Computed values

DFT (r2SCAN) predicts that Ba2Sr2BeO5 (P-1, No. 2) has a density of 5.48 g/cm^3, a formation energy ΔEcp relative to the most competing phases of 47 meV per atom and an energy of cohesion of 5.44 eV/atom.
DFT (r2SCAN) gives Ti2Ru2Si (P3m1, No. 156) a density of 7.80 g/cm^3, a formation energy ΔEcp relative to the most competing phases of 47 meV per atom, an energy of cohesion of 6.17 eV/atom and a N(EF) of 0.14 per eV per atom.
DFT (r2SCAN) gives Li4ZnBeO4 (I-42m, No. 121) a density of 3.30 g/cm^3, a formation energy ΔEcp relative to the most competing phases of 200 meV per atom and an energy of cohesion of 4.22 eV/atom.
r2SCAN+rVV10 predicts that Cr2MnAs2 (Imm2, No. 44) has a density of 6.06 g/cm^3, an energy of cohesion of 3.68 eV/atom and a N(EF) of 0.291 per eV per atom.
DFT (r2SCAN) predicts that NiPd6In (Fm-3m) has a density of 11.22 g/cm^3.
DFT (r2SCAN) gives Cu5InO4 (P21/c) a density of 6.25 g/cm^3, a formation energy ΔEcp relative to the most competing phases of 64 meV per atom and an energy of cohesion of 4.11 eV/atom.
DFT (r2SCAN) gives rock-salt yttrium monosulfide a density of 4.76 g/cm^3, an energy of cohesion of 5.80 eV/atom and a N(EF) of 0.448 per eV per atom. Experiment gives it a density of 4.95 g/cm³ (cubic, theoretical density).
DFT (r2SCAN) gives Mo3GaC2 (Pmm2) a density of 8.71 g/cm^3, a formation energy ΔEcp relative to the most competing phases of 166 meV per atom, an energy of cohesion of 5.83 eV/atom and a N(EF) of 0.41 per eV per atom.
r2SCAN+rVV10 predicts that BeGa2Te2 (R-3m, No. 166) has a density of 5.21 g/cm^3, a formation energy ΔEcp relative to the most competing phases of 162 meV per atom, an energy of cohesion of 3.18 eV/atom and a N(EF) of 0.37 per eV per atom.
DFT (r2SCAN) predicts that SrSc2SiO6 (P21/c, No. 14) has a density of 3.80 g/cm^3, a formation energy ΔEcp relative to the most competing phases of 47 meV per atom and an energy of cohesion of 6.67 eV/atom.
DFT (r2SCAN) predicts that In2WN4 (Pnma, No. 62) has a density of 8.05 g/cm^3 and an energy of cohesion of 4.68 eV/atom.
DFT (r2SCAN) predicts that LiBaSr2Sc2GaAs2O5 (Imma, No. 74) has a density of 4.99 g/cm^3, a formation energy ΔEcp relative to the most competing phases of -19 meV per atom and an energy of cohesion of 5.35 eV/atom.
DFT (r2SCAN) predicts that InZr3N5 (P-1, No. 2) has a density of 6.23 g/cm^3, a formation energy ΔEcp relative to the most competing phases of 59 meV per atom and an energy of cohesion of 6.19 eV/atom.
r2SCAN+rVV10 gives LuMgTiH7 (C2/m, No. 12) a density of 4.85 g/cm^3, a formation energy ΔEcp relative to the most competing phases of 45 meV per atom, an energy of cohesion of 3.26 eV/atom and a N(EF) of 0.10 per eV per atom.
r2SCAN+rVV10 predicts that NiAs-type VTe (P63/mmc) has a density of 6.58 g/cm^3, a formation energy ΔEcp relative to the most competing phases of -61 meV per atom and an energy of cohesion of 4.35 eV/atom.
r2SCAN+U gives FeMoO4 (iron(II) molybdate) (I41md, No. 109) a density of 5.47 g/cm^3 and a formation energy ΔEcp relative to the most competing phases of 30 meV per atom. When FeMoO4 (β (MnMoO4 type, monoclinic), C2/m) is measured, the density is 4.368 g/cm³ (X-ray density).
r2SCAN+U predicts that NiCoIr2O6 (P2/m, No. 10) has a density of 9.60 g/cm^3 and a N(EF) of 0.257 per eV per atom.
r2SCAN+rVV10 predicts that Zn3SnSe5 (Pm, No. 6) has a density of 5.52 g/cm^3, a formation energy ΔEcp relative to the most competing phases of 22 meV per atom, an energy of cohesion of 3.13 eV/atom and a N(EF) of 0.01 per eV per atom.
optB86b-vdW predicts that W3As4Se12 (P31m, No. 157) has a density of 6.53 g/cm^3 and a formation energy ΔEcp relative to the most competing phases of 102 meV per atom.
r2SCAN+U predicts that Mg12Cd2Zn4Ni3O21 (Cm, No. 8) has a density of 5.25 g/cm^3 and a formation energy ΔEcp relative to the most competing phases of 55 meV per atom.
DFT (r2SCAN) predicts that Sc2CrMoN5 (P-1, No. 2) has a density of 5.01 g/cm^3, a formation energy ΔEcp relative to the most competing phases of 130 meV per atom and an energy of cohesion of 5.76 eV/atom.
DFT (r2SCAN) predicts that YCrMoN4 (Pc, No. 7) has a density of 6.25 g/cm^3, a formation energy ΔEcp relative to the most competing phases of 116 meV per atom and an energy of cohesion of 5.55 eV/atom.
r2SCAN+U predicts that ZnFe2V3O11 (P-1) has a density of 4.03 g/cm^3 and a formation energy ΔEcp relative to the most competing phases of 18 meV per atom.
DFT (r2SCAN) gives MoRu3 (P-6m2) a density of 11.82 g/cm^3, a formation energy ΔEcp relative to the most competing phases of 108 meV per atom, an energy of cohesion of 6.07 eV/atom and a N(EF) of 0.97 per eV per atom.